Simulation summary

Within transition-state theory on optB88-vdW//r²SCAN+rVV10, the reaction Ru(tmm)(CO)3 → C7H5O3Ru* + H* (by C-H scission; Ru(tmm)(CO)3 = tricarbonyl(trimethylenemethane)ruthenium) at a full inhibitor layer of aniline (bound by aniline → C6H6N* + ½ H2; 2.0 per nm²) on bare W(110) (1.48 nm² cell, gas at 10 Pa) (remark: not checked against measurements; assumes that the H is carried off; no path to this product was searched; with estimated vibrations) is found to have a base-10 logarithm of the per-site net rate in s⁻¹ at 150 °C, assuming no competing reactions of -28.0, a base-10 logarithm of the per-site net rate in s⁻¹ at 250 °C, assuming no competing reactions of -20.1 and a base-10 logarithm of the per-site net rate in s⁻¹ at 350 °C, assuming no competing reactions of -14.8.